Simulation summary

wurtzite GaN (P63mc, No. 186), Na-for-Ga substitution, charge 0, spin 1, about Cs symmetry, nucleus: Ga with 4 N at 1.89 to 1.98 Å, 4.8 Å from the atom with the most spin, mean of 3 alike
functional: r²SCAN on HSE06 geometries
remark: the isotropic part lacks core polarization; in a test radical the isotropic part was over 25% off the all-electron value
gallium-69 contact hyperfine constant: -11.6 MHz
axial hyperfine coupling constant b of ⁶⁹Ga (with A∥ = a + 2b): 0.52 MHz